| Crystal | Space group | Theory | Remark | Relative total energy (Pnna phase taken as zero) [meV/atom] |
|---|---|---|---|---|
| WGeO4 | P2/c, #13 | revPBE | doubtful: it includes the strain energy of another functional's geometry | 31.38 |